Task: estimate the r2SCAN+rVV10 result for a neutral Sn-on-Mg antisite (14-fold site) in Mg4PdAg2Sn (R-3m) (32-atom cell, from the pure elements).
Answer: formation energy E_f 0.59 eV

Task: estimate the PET-OMat-S (machine-learned potential) result for a neutral Ge vacancy (12-fold site) in Sc10Ge4N3 (I4/mmm) (34-atom cell, from the pure elements).
Answer: formation energy E_f 3.34 eV

Q: What does PBEsol give for a neutral Rh vacancy in Ti2Ir3Rh3 (P-6m2) (24-atom cell, from the pure elements)?
A: The formation energy E_f is 2.55 eV.

Task: estimate the HSE06 result for a neutral Cu(i) center in Co4B6O13 (I-43m, cubic) (46-atom host supercell, chemical potentials taken from the elemental phases) (remark: not the ground state; doubtful: it includes the strain energy of another functional's geometry).
Answer: formation energy E_f 3.07 eV

Task: estimate the PBEsol result for a neutral Va(C) center in C (carbon) (Fd-3m, cubic) (54-atom host supercell, chemical potentials taken from the elemental phases).
Answer: formation energy E_f 6.23 eV
As measured, C (graphite, P63/mmc) has a vacancy formation energy of 7 eV.

Task: estimate the HSE06 result for a neutral Va(Pd) center (site 1 of 5) in TiPd14Sn (P4/mmm, tetragonal) (32-atom host supercell, chemical potentials taken from the elemental phases) (remark: doubtful: it includes the strain energy of another functional's geometry).
Answer: formation energy E_f 1.65 eV

Q: What does vdW-DF-cx give for a neutral Va(Sn) center (site 2 of 6) in ordered Sn0.6Ge0.4 (Cm, monoclinic) (30-atom supercell, Ge-rich conditions) (remark: doubtful: it includes the strain energy of another functional's geometry)?
A: The formation energy E_f is 1.45 eV.

Task: estimate the r²SCAN result for a neutral Al(Si) center in Co2Al3Si (Fd-3m, cubic) (24-atom host supercell, chemical potentials taken from the elemental phases).
Answer: formation energy E_f 0.13 eV

Q: What does MACE-MPA-0 (machine-learned potential) give for a neutral Va(Te) center (site 3 of 4) in Cd3Zn2SeTe4 (R3m, rhombohedral) (40-atom host supercell, chemical potentials taken from the elemental phases)?
A: The formation energy E_f is 2.79 eV.

Q: What does BEEF-vdW give for a neutral Nb vacancy (next to 6 Mo, 6 Nb and 2 W) in Nb5W2Mo5 (C2/m) (36-atom cell, from the pure elements) (remark: doubtful: it includes the strain energy of another functional's geometry)?
A: The formation energy E_f is 3.89 eV.

Task: estimate the MACE-MPA-0 (machine-learned potential) result for a neutral Al(Ni) center in MgRuNiAl (F-43m, cubic) (32-atom host supercell, chemical potentials taken from the elemental phases).
Answer: formation energy E_f 0.30 eV

Task: estimate the HSE06 result for a neutral In-on-Al antisite in In3Al2N5 (R-3m) (70-atom cell, from the pure elements) (remark: doubtful: it includes the strain energy of another functional's geometry).
Answer: formation energy E_f 3.04 eV

Q: What does AM05 give for a neutral Va(Si) center in Ti3FeAl3Si2 (P31m, trigonal) (27-atom host supercell, chemical potentials taken from the elemental phases) (remark: doubtful: it includes the strain energy of another functional's geometry)?
A: The formation energy E_f is 2.39 eV.

Q: What does PBEsol give for a neutral Va(Ca) center (next to 2 Ca and 6 In) in Ca4In3 (R-3, rhombohedral) (28-atom supercell, In-rich conditions)?
A: The formation energy E_f is -0.10 eV.

Task: estimate the vdW-DF3-opt1 result for a neutral Va(Si) center (next to 4 Ga, 1 Si and 5 W) in W2GaSi3 (P4mm, tetragonal) (24-atom host supercell, chemical potentials taken from the elemental phases) (remark: doubtful: it includes the strain energy of another functional's geometry).
Answer: formation energy E_f 2.87 eV

Task: estimate the SevenNet-l3i5+D3(BJ) (machine-learned potential) result for a neutral Va(H) center (site 3 of 3) in NaH3O2 (Pbca, orthorhombic) (48-atom host supercell, chemical potentials taken from the elemental phases).
Answer: formation energy E_f 2.81 eV